First-principles data

vdW-DF-cx gives ZrTiV4Si12 [P2] (remark: doubtful: it includes the strain energy of another functional's geometry) a ΔEf of -0.5 eV/atom. PBE+D3(BJ) predicts that trigonal NbWSSe₃ [P3m1] has a ΔEf of -0.8 eV/atom. r²SCAN+rVV10 predicts that hexagonal GeC [P6̄m2] (remark: doubtful: it includes the strain energy of another functional's geometry) has a ΔEf of 1.6 eV/atom. PET-MAD-S 1.6 (machine-learned potential) gives orthorhombic PbCdS₂ [Pmn2₁] a ΔEf of -0.7 eV/atom.